Computed values

crystal, symmetry, theory, volume [Å³ per atom]
monoclinic InGa₃PSb₃, No. 8, r2SCAN, 22.9
monoclinic BaBi₂O₄ (barium bismuth oxide), No. 12, r2SCAN+D3(BJ), 19.1
tetragonal Cu₂HgPbS₄ (copper mercury lead sulfide), No. 121, r2SCAN, 22.2
Au5Ni, P4/mmm, r2SCAN, 16.3